crystal, symmetry, case, theory, result
orthorhombic RuTa4W3, Pmmm, "neutral W-site vacancy (VW) (site 2 of 2), 32-atom cell", PBEsol, density of states within about 0.4 eV of the Fermi level 0.602 states/eV per atom
tetragonal MgNiSc, P4/mmm, "(110)-oriented surface, 9.0 Å film", LDA, density of states within about 0.2 eV of the Fermi level 0.753 states/eV per atom
Ca3Bi2Sb, P-31m, "neutral Bi vacancy, 36-atom cell", HSE06, calculated gap between filled and empty levels 0.000 eV
V2OH2F2, C2/c, -, r²SCAN, elastic Debye temperature 515.9 K